Calculated properties

[r2SCAN+rVV10//rev-vdW-DF2] HfH(NH2)Cl2* on Hf/N-terminated HfN(100) (remark: the same calculation in rev-vdW-DF2 missed its lab check): formation energy (against Hf(s), HCl(g), NH3(g) and H2(g)) = -8.10 eV
[HSE06] V_Si near the HfO2/Si(001) interface, 0.3 Å into the Si from interface 2, the lower (001) face of Si against HfO2, at a site bonded to 2 O + 2 Si, Fermi level at the VBM of Si, against Si (remark: one site in one model; includes a wider rearrangement of the stack; not checked against measurements): formation energy (charge +2) = 0.88 eV, formation energy (charge 0) = 1.22 eV, formation energy (charge -1) = 2.53 eV
[optB88-vdW//rev-vdW-DF2] atomic H adsorbed on Al-terminated RuAl(100) precovered with 3.1 (Cp) per nm², 1.61 nm² cell (remark: the same calculation in rev-vdW-DF2 missed its lab check on clean surfaces): formation energy (against H2(g)) = -0.33 eV
[rev-vdW-DF2] SiH2CH3 on PF3-covered, Si-terminated Mo3Si(110) (PF3 coverage 3.7 nm⁻²), supercell area of 1.35 nm² (remark: this method missed its lab check on clean surfaces; the layer rearranges into a higher form than its reference, and a lower one may exist): formation energy (against CH4(g), SiH4(g) and H2(g)) = -0.64 eV, change in adsorption energy from the clean surface (positive if weaker) = 0.44 eV
[r2SCAN+rVV10//rev-vdW-DF2] CCCHCHCO(ads) on Ir(100) (remark: the same calculation in rev-vdW-DF2 missed its lab check): formation energy (against CH4(g), H2O(g) and H2(g)) = 5.53 eV
[r2SCAN+rVV10//rev-vdW-DF2] cyclic adsorbate C(CH)CHCHCHCH on the Si termination of HfSi(210) (lattice constants a > c > b) (remark: the same calculation in rev-vdW-DF2 missed its lab check): formation energy (against CH4(g) and H2(g)) = 6.91 eV
[optB88-vdW//rev-vdW-DF2] CH2OH adsorbate on Ru(0001) with a preadsorbed Me-amd density of 3.1 nm⁻², 1.59 nm² cell, Me-amd: N,N'-dimethylacetamidinate (remark: the same calculation in rev-vdW-DF2 missed its lab check on clean surfaces): formation energy (against CH4(g), H2O(g) and H2(g)) = 1.29 eV
[optB88-vdW//rev-vdW-DF2] Pt(cyclo[CH2CH2CHCHCH2CHCHCH]) adspecies on the (111) surface of platinum (remark: the same calculation in rev-vdW-DF2 missed its lab check): formation energy (against Pt(s), CH4(g) and H2(g)) = 6.71 eV
[optB88-vdW//rev-vdW-DF2] ZrCpCl2 adsorbed on Al-terminated D023-ZrAl3(110) (remark: the same calculation in rev-vdW-DF2 missed its lab check): formation energy (against Zr(s), CH4(g), HCl(g) and H2(g)) = -0.10 eV
[HSE06 (relaxed in HSE06)] amorphous Ga-Zn-O (Ga:Zn = 1:2) containing one interstitial O2 molecule, adjacent to a void, where the 0 charge state is a spin-triplet O2 molecule with one O coordinated to no cation and the other to Zn at 2.49 Å, Fermi energy at the conduction band edge, with respect to gaseous O2 (remark: a learned potential made the glass; not checked against measurements, and a related check on crystals missed; without dispersion; one site in one model): formation energy (charge 0) = 0.48 eV, formation energy (charge -1) = -0.24 eV, formation energy (charge -2) = -0.87 eV
[rev-vdW-DF2] atomic Ir adsorbed on Al/Ir-terminated IrAl(110) precovered with 5.9 AlCl per nm², supercell area of 1.02 nm² (remark: this method missed its lab check on clean surfaces; an adsorbed state may be short-lived): formation energy (against Ir(s)) = -0.61 eV, change in adsorption energy from the clean surface (positive if weaker) = -2.32 eV
[r2SCAN+rVV10] H at an interstitial site near the interface between the WSe2 monolayer and its amorphous Al2O3 overlayer, 4.8 Å into the amorphous Al2O3 from interface 1, bonded to 1 O at charge +1, bonded to 2 Al at charge -1, Fermi level at the VBM of monolayer WSe2, against H2 molecules (remark: one site in one model; not checked against measurements): formation energy (charge +1) = -0.47 eV
[HSE06] oxygen vacancy close to the interface between amorphous SiO2 and (-201) β-Ga2O3, 0.9 Å into the β-Ga2O3 from interface 2, at a site bonded to 3 Ga, Fermi level at the VBM of β-Ga2O3, against O2 molecules (remark: one site in one model; not checked against measurements): formation energy (charge +1) = 2.22 eV, formation energy (charge 0) = 4.13 eV
[optB88-vdW//rev-vdW-DF2] CH3CCHC(CH3)O adsorbed on Co/Si-terminated CoSi2(110) (remark: the same calculation in rev-vdW-DF2 missed its lab check): formation energy (against CH4(g), H2O(g) and H2(g)) = 3.57 eV
[RPBE//rev-vdW-DF2] CC(O)CHCO(ads) on Rh(100) (remark: the same calculation in rev-vdW-DF2 missed its lab check): formation energy (against CH4(g), H2O(g) and H2(g)) = 6.75 eV
[r²SCAN] V_Si near the Al2O3/Si(001) interface, 4.6 Å into the Si from interface 2, the lower (001) face of Si against Al2O3, at a site bonded to 4 Si, Fermi level at the VBM of Si, against Si (remark: one site in one model; not checked against measurements): formation energy (charge +2) = 4.00 eV, formation energy (charge +1) = 3.68 eV, formation energy (charge 0) = 3.61 eV